[r²SCAN] Ni9In5 intermetallic [P-6m2, #187]: mean atomic volume = 14 Å³ per atom
[r²SCAN] Ti3Ga4 intermetallic [I4/mmm, #139]: mean atomic volume = 16 Å³ per atom
[r²SCAN] Ca(O2)2 [P4/mmm, #123]: mean atomic volume = 13 Å³ per atom
[r²SCAN+rVV10] potassium barium antimonide KBaSb [F-43m, #216]: mean atomic volume = 46 Å³ per atom
[r²SCAN] CuMnO3F [Imma, #74]: mean atomic volume = 10 Å³ per atom
[r²SCAN+U] calcium nickel fluoride Ca2Ni3F12 [R-3, #148]: mean atomic volume = 13 Å³ per atom
[HSE] SrCu2ZnO4 [P4/mmm]: mean atomic volume = 14 Å³ per atom
[r²SCAN+rVV10] SrLu2O2F4 [P2_1/c, #14]: mean atomic volume = 14 Å³ per atom